Simulation summary

Compound, Symmetry, Functional, Volume per atom [Å³ per atom]
HfWAg, P4/nmm, GGA-PBEsol, 17.5
AgTlVF6, F-43m, PET-OMat-S (machine-learned potential), 18.3